Computed values

Compound, Case, Theory, Minimum O(molecule)–Ti(surface) distance [Å], "Δz of the precursor's Ru from the undisturbed layer's top heavy atom, positive above it [Å]", Adsorbate net charge from Bader analysis [e]
clean (100) surface of TiN, "RuO4 adsorbed on a full inhibitor layer of methanethiol (bound by MeSH → CH3S* + ½ H2; 6.2 per nm²), in-plane cell area 1.78 nm²", r2SCAN+rVV10, 1.75, -0.2, -1.25